plasma-free ALD of Pt metal on Pt(111) by successive pulses of Pt(CH3)2(CO)2, O2 and H2, doses: 10 Pa for 2 s then 100 Pa for 10 s then 100 Pa for 10 s, with 5 s purges / a mean-field microkinetic model on rev-vdW-DF2 (worse than guessing on published processes) (remark: this model missed its lab check; the model has no sink for the precursor's carbon, so any that stays limits growth; saturation is unsure, as dense layers rebuild the surface; self-limited growth) / net Pt deposition per ALD cycle at 200 °C: 7.6 atoms/nm² / net Pt deposition per ALD cycle at 300 °C: 5.9 atoms/nm² / net Pt deposition per ALD cycle at 400 °C: 5.1 atoms/nm²